Computed values

Ba2LaAlTe5 (Cmc21), at 300 K; r2SCAN+rVV10; median mean free path of heat carriers: 20 nm; thermal-conductivity-weighted median phonon group velocity: 1.4 km/s; τ_median of heat-conducting phonons: 12 ps
SrAc2H4S2 (I4/mmm), at 300 K; r2SCAN meta-GGA; phonon frequency at which cumulative κ_lat reaches 50% of the total: 58 1/cm; phonon frequency at which cumulative κ_lat reaches 90% of the total: 111 1/cm
half-Heusler NbFeSb, holes; r2SCAN with spin–orbit coupling (remark: The undoped crystal's own electrons and holes change the coefficient by 10 μV/K or more up to 10¹⁸ per cm³ at 600 K and up to 10¹⁹ at 900 K, and the second set's often at heavier doping and lower temperature too. Those values, of which some even have their sign reversed, hang on the gap, and on giving electrons and holes the same relaxation time. HSE06 gives these bands a gap of 1.25 eV); Seebeck coefficient (1e+18 cm⁻³ doping, 600 K): 692 μV/K; Seebeck coefficient (1e+19 cm⁻³ doping, 600 K): 568 μV/K; Seebeck coefficient (1e+20 cm⁻³ doping, 600 K): 371 μV/K; Seebeck coefficient (1e+21 cm⁻³ doping, 600 K): 184 μV/K
Cs2SnI4Br2 (C2/m); r2SCAN+rVV10 (remark: has imaginary modes); max. phonon frequency: 213 1/cm; maximum longitudinal phonon frequency at the Gamma point: 213 1/cm
BaNbSbO6 (P-31c), at 300 K; r2SCAN meta-GGA; 50% quantile of the κL-weighted phonon frequency distribution for a 100 nm grain size: 65 1/cm; 90% quantile of the κL-weighted phonon frequency distribution for a 100 nm grain size: 277 1/cm
Zn2Sn2Sb3As (C2), at 300 K; r2SCAN+rVV10; median mean free path of heat carriers: 200 nm; thermal-conductivity-weighted median phonon group velocity: 2.1 km/s; τ_median of heat-conducting phonons: 93 ps
YNi2Ge2 (I4/mmm); r2SCAN meta-GGA; r.m.s. band velocity at the Fermi level: 0.51 ×10⁶ m/s; logarithmic average phonon frequency ω_log: 13 meV; root-mean-square phonon energy ħω_2 weighted by electron–phonon coupling: 17 meV; EPC constant λ × second moment of the phonon energy ⟨ω²⟩: 120 meV²; phonon energy at which the cumulative electron-phonon coupling λ(ω) reaches half its total: 12 meV; highest phonon energy ħω_max: 33 meV
dehydroxylated pyrophyllite (Al2Si4O11) (P-1); r2SCAN+rVV10; per cent change in a-axis length for a unit-cell volume change of 1 per cent: 0.17; percent change in lattice parameter b per 1% change in volume: 0.13; relative change in cell parameter c (%) for a relative volume change of 1%: 0.66